DFT results

Q: What does r2SCAN give for monoclinic Hg₄Cd₄Se₂TeS₅ (space group Cm)?
A: The atomic volume is 27.8 Å^3/atom.

Q: What does PBEsol give for the (110) surface of Ti2TaZn (space group P4/mmm) (4.5 Å film)?
A: The N(E) within ~0.2 eV of E_F is 1.206 states/eV per atom.

Q: What does PBEsol give for a (0001) slab of In₃Au₂ (approximately 13 Å thick, with Sn on the outermost In sites)?
A: The N(E) within ~0.2 eV of E_F is 0.507 states/eV per atom.

Q: What does BEEF-vdW give for a neutral vacant Ti site (6-fold site) in rhombohedral Al₆Ti₇ (space group R3̄m) (52-atom cell, Al-rich growth conditions) (remark: doubtful: it includes the strain energy of another functional's geometry)?
A: The formation energy is 0.57 eV.

Q: What does PBEsol give for hexagonal GaScO₃ (space group P6₃/mmc)?
A: The calculated E_g is 2.85 eV.

Q: What does AM05 give for a neutral Sb-on-As antisite defect (site 1 of 2) in trigonal Ga₆PAs₂Sb₃ (space group P3m1) (36-atom cell, μ_i = μ_i(pure element)) (remark: doubtful: it includes the strain energy of another functional's geometry)?
A: The formation energy is 0.41 eV.

Task: estimate the r2SCAN result for a neutral Y vacancy in LaYPd6 (space group P4/mmm) (32-atom cell).
Answer: average outward relaxation of the first-neighbor shell around the defect -0.071 angstrom and largest displacement magnitude among host-lattice atoms 0.099 angstrom

Task: estimate the r2SCANh result for Bi substituting for As (site 2 of 6) in In3Ga5P2As6 (space group Cm) (1 in 18).
Answer: calculated largest gap near E_F 0.704 eV and calculated energy gap between occupied and unoccupied states 0.704 eV

Q: What does r2SCAN+SOC give for Pt incorporated on the Rh sublattice (next to 3 Ge and 8 Zn) in hexagonal Zn₄Rh₂GeSi (space group P6̄m2) (1/8 substitution)?
A: The energy of substitution is 0.08 eV.

Q: What does HSE06 give for monoclinic WO₂F₂ (space group Cc)?
A: The calculated E_g is 3.62 eV.

Task: estimate the r2SCAN+SOC result for the (100) face of tetragonal ZnHfMg (space group P4/nmm) (film thickness 4.8 Å) (remark: doubtful: it includes the strain energy of another functional's geometry).
Answer: surface formation energy 1.48 J/m2

Task: estimate the PBEsol+DMFT result for Pt incorporated on the Ni sublattice in eta-Ni₂Ti₄O (1/8 substitution).
Answer: long-time d-shell moment in the paramagnet (maximum over sites) 0.365 μ_B and maximum short-time (τ = 0) d-shell moment 1.655 μ_B

Task: estimate the HSE06 result for a neutral vacant Ti site (site 1 of 3) in hexagonal AlTaTi₆C₄ (space group P6̄m2) (48 atoms/cell).
Answer: N(E) within ~0.4 eV of E_F 0.378 states/eV per atom

Task: estimate the HSE06 result for the (101̄0) face of trigonal CuPt₂SrSi₂ (space group P3̄m1) (film thickness 3.6 Å) (remark: doubtful).
Answer: work function φ 4.29 eV

Task: estimate the r2SCAN result for the (100) face of tetragonal SnIrCa (space group P4/nmm) (film thickness 11.0 Å).
Answer: work function φ 3.44 eV

Task: estimate the HSE06 result for La2Ag3Cu (space group Pmm2).
Answer: N(E) within ~0.4 eV of E_F 0.605 states/eV per atom